## cubic K3Bi
GLLB-SC results
calculated smallest direct gap: 1.941 eV